| formula | space group | theory | energy of formation [eV/atom] |
|---|---|---|---|
| W3Rh2Pt | P4/mmm, tetragonal | OFR2 | -0.2 |